Compound & Space group & Case & Method & Remark & Surface energy [J/m2] \\
\hline
MnGaSn & I4/mmm & (001) surface, 18.3 Å film & HSE06 & doubtful: it includes the strain energy of another functional's geometry & 0.42 \\
vanadyl molybdate(010) slab & Cm & t$_{film}$ = 3.7 Å & HSE06 & doubtful: it includes the strain energy of another functional's geometry & -0.18 \\
Sc2HfIr3 & P4/mmm & (110) surface, 8.8 Å film & PBEsol & - & 2.03 \\
Pd$_{4}$Cu(110) slab & I4/mmm & t$_{film}$ = 3.9 Å & r2SCAN+D3(BJ) & - & 2.18 \\
YHfCu$_{4}$(110) slab & P4/mmm & t$_{film}$ = 9.4 Å & r2SCAN+SOC & doubtful: it includes the strain energy of another functional's geometry & 1.30 \\
Hf$_{2}$TaAu(110) slab & P4/mmm & t$_{film}$ = 4.7 Å & HSE06 & doubtful: it includes the strain energy of another functional's geometry & 1.93 \\
palladium phosphide sulfide(001) slab & P2$_{1}$3 & t$_{film}$ = 8.7 Å & HSE06 & doubtful: it includes the strain energy of another functional's geometry & 0.32 \\
Fe5Pt2PdNi2 & Pmmm & (110) surface, 4.3 Å film & r2SCAN & doubtful: it includes the strain energy of another functional's geometry & 1.93 \\
IrPtNi2Al4 & I4mm & (100) surface, 10.1 Å film & PBEsol & - & 1.72 \\
FeCo$_{3}$Pd$_{2}$(11$\bar{2}$0) slab & P3m1 & t$_{film}$ = 5.2 Å & HSE06 & doubtful: it includes the strain energy of another functional's geometry & 1.64 \\
NiSn$_{6}$Bi(110) slab & C2/m & t$_{film}$ = 17.1 Å & HISS & doubtful: it includes the strain energy of another functional's geometry & 0.54 \\
ZrNbCGe & P-3m1 & (11-20) surface, 6.5 Å film & PET-OMat-S (machine-learned potential) & - & 2.05 \\
IrIn$_{2}$O$_{6}$(001) slab & Pnnm & t$_{film}$ = 17.4 Å & r2SCAN+D3(BJ) & - & 1.69 \\
Sc$_{6}$Ru$_{5}$Sn(001) slab & Immm & t$_{film}$ = 6.8 Å & HSEsol & doubtful: it includes the strain energy of another functional's geometry & 2.53 \\
MgRh$_{4}$Se$_{8}$(001) slab & F$\bar{4}$3m & t$_{film}$ = 5.2 Å & PBEsol & - & 0.41 \\
Pd$_{8}$Si$_{2}$P(110) slab & C2/m & t$_{film}$ = 3.9 Å & HSE06 & doubtful: it includes the strain energy of another functional's geometry & 1.42 \\